Computed values

## CeNiUO₆ [P3̄1c, No. 163]
r2SCAN+U shifted to the HSE06 gap results
onset of direct absorption at 1 per μm: 3.12 eV
calculated onset above band gap: 0.11 eV
onset of direct absorption at 10 per μm: 3.19 eV
direct absorption at 589 nm: 0.00 per μm
efficiency of an ideal solar cell 0.5 μm thick by direct absorption: 3.5 %

## Ti₅B₂Bi [I4/mcm, No. 140]
r2SCAN meta-GGA results
field gradient Vzz (B): 0.41 ×10²¹ V/m²
field gradient's asymmetry (B): 0.07
quadrupole coupling size (B): 0.405 MHz
highest NQR line (B): 0.203 MHz
field gradient Vzz (Bi): 22.2 ×10²¹ V/m²
field gradient's asymmetry (Bi): 0.00

## K₃SmTb₂S₆ [C2/m, No. 12]
r2SCAN+rVV10 results
volume: 26.0 Å³ per atom

## Cs₃Rb₂ReO₆ [C2/m, No. 12]
HSE06 hybrid DFT results
calculated least direct gap: 3.62 eV
calculated band gap with spin-orbit coupling: 3.55 eV
calculated least direct gap with spin-orbit coupling: 3.58 eV